DFT results

monoclinic HfO2 (P21/c), Si on Hf's site next to interstitial N, charge +1, atom: O with 1 N at 1.42 Å and 2 Hf at 2.11 to 2.26 Å, 1.4 Å from the defect by r²SCAN => Bader charge of O (ground state) -0.88 e, change in the Bader charge of O (from the perfect crystal) 0.41 e
α-cristobalite SiO₂(101) surface with 2.4 OSi(CH3)3 and 2.4 OH groups per nm², O atom (in C5H8O2; bonded to C, and to Si of the surface; accepting an H bond from O) of reacted acetylacetone (enol) (turned into C6H11O2 (with CH3 from the slab, on Si)), at a coverage of 0.61/nm² by r2SCAN on r2SCAN+rVV10 geometries (remark: one of several forms of this termination; other products may be lower) => Bader charge of O (ground state) -1.40 e, Bader charge of O (with the core hole, counting its charge) -0.81 e, adsorbate's gain of Bader electrons with the core hole (which overstates the charge transfer) 0.30